Calculated properties

| formula | system | method | CQ(⁶⁹Ga) [MHz] | net spin within the atom's Voronoi cell [electrons] |
|---|---|---|---|---|
| gallium nitride | Rh interstitial, charge 0, spin 1/2, about C1 symmetry, nucleus: Ga with 4 N at 1.91 to 1.95 Å, 4.16 Å from the atom with the most spin | DD-PBE0 on HSE06 geometries | -4.15 | 0.009 |
| β-gallium oxide | W atom occupying a Ga lattice site, charge 0, spin 3/2, on the Ga site with 6 O at a mean 2.00 Å, about Cs symmetry, nucleus: Ga with 6 O at 1.93 to 2.09 Å, 3.13 Å from the atom with the most spin, mean of 2 alike | PBEsol on HSE06 geometries | 11.7 | 0.017 |